DFT results

Formula; Case; Method; Remark; Dopant or impurity segregation energy, bulk Cu substitutional site as zero (negative if trapped) [eV]
Ta at the Σ5 (001) twist grain boundary in fcc Cu; substituting on the most open Cu site, one solute atom per 0.64 nm²; r2SCAN meta-GGA; this method missed its lab check; -0.49